Simulation summary

## Al2O3–crystalline Ta3Pb interface, with 7 interfacial O atoms per nm²
DFT-r2SCAN results
remark: a learned potential made the glass
work function of the parted electrode: 4.524 eV
unrelaxed work of separation: 1.762 J/m²

## Cr/In2AsP(001) stack
r2SCAN with HSE06 band edges results
remark: this method failed a lab check: a barrier's change between two contacts on one III–V crystal; this method failed a lab check: a barrier's change between two nitrides or other such compounds on Si or Ge
electron barrier: 0.05 eV
hole barrier: 0.70 eV

## Sc2C(01-11) deposited on Y2SiO5(10-1)
r2SCAN+rVV10 results
remark: this method failed a lab check: work of separation
work of separation: 1.58 J/m²

## P6/mmm TiB2(10-12) on P4132 Mo3Al2C(100)
r2SCAN+rVV10 results
work of separation: 4.59 J/m²
shortest distance across: 1.64 Å
contact potential: -0.88 eV

## amorphous P0.9Al0.1O2.4 on GaN
r2SCAN with hybrid band edges results
remark: a learned potential made the glass
hole barrier: 1.032 eV

## TaSi2/ZnSe(110) stack
DFT-r2SCAN results
interface energy: 1.57 J/m²

## P63/mmc Ta4AlC3(0001) on Pm-3m SrTiO3(100)
r2SCAN+rVV10 results
shortest distance across: 2.12 Å
interface dipole: 1.00 eV

## CrP2/AlN(10-10) stack
r2SCAN with HSE06 band edges results
remark: this method failed its lab check
electron barrier: 2.30 eV
hole barrier: 3.30 eV